Calculated properties

Q: What does r2SCAN+D4 give for Al4Cu2Ag in #42?
A: The volume per atom is 14.5 A^3/atom.

Task: estimate the WC result for Li substituting for Al in theta-Al2Cu in I4/mcm (25% Li).
Answer: N(E) within ~0.4 eV of EF 0.293 states/eV per atom

Q: What does MACE-MPA-0 (machine-learned potential) give for a neutral H interstitial defect (H_{i}) in VMo2WSe8 in #25 (24-atom cell, from the pure elements) (remark: doubtful: it includes the strain energy of another functional's geometry)?
A: The defect formation enthalpy ΔHf is 0.51 eV.

Q: What does r2SCAN+SOC give for MoKPO5Cl in #129?
A: The net spin moment is 0.11 Bohr magnetons per atom.

Task: estimate the hybrid DFT (HSE06) result for W2Ca3N6 in #139.
Answer: N(E) within ~0.4 eV of EF 0.055 states/eV per atom

Q: What does DFT (r2SCAN) give for a neutral Co-on-Li antisite (Co_{Li}) in spinel Co2LiO4 (28-atom cell)?
A: The highest spin magnetic moment among all atomic sites is 2.480 Bohr magnetons.

Q: What does DFT (r2SCAN) give for a Ge substitutional on O (Ge_{O}) (site 3 of 4) in VTaO5 in #62 (1 in 20) (remark: doubtful: differences from other cells or methods may come from unequal k-meshes, smearings or other settings)?
A: The highest spin magnetic moment among all atomic sites is 1.410 Bohr magnetons.

Task: estimate the rev-vdW-DF2 result for Al4Ag6Y in #187.
Answer: N(E) within ~0.4 eV of EF 0.341 states/eV per atom